PBEsol run on Si: silicon with 1 As and 1 B added, and 1 Si removed, in charge state −1, structure 01d30c finished: E − E_initial = -0.52 eV